Simulation summary

At the r2SCAN+SOC level, Zr5Ir [Cmmm] (in the Nb5Ir lattice) shows a density of states within about 0.2 eV of the Fermi level of 1.111 states/eV per atom.
According to DFT (PBEsol), Cd2AgZn [P4mm] has a volume of 17.8 Å³ per atom.